rock-salt BaS (Fm-3m); r2SCAN0; static permittivity 12.1; vs measured: static permittivity = 11.3
BaZnP2O7 (P-1); BLYP; static permittivity 10.0